- a free-standing (011) film of 5 cation layers cut from polar orthorhombic (Pmn21) HfO2, indexed on a 3.4 × 5.1 × 3.8 Å cell, bare, faces named by its polarization as cut: PBEsol on r2SCAN+rVV10 geometries (remark: not checked against measurements) energy of the crystal that it was cut from relative to the bulk monoclinic (P21/c) phase 115.1 meV per cation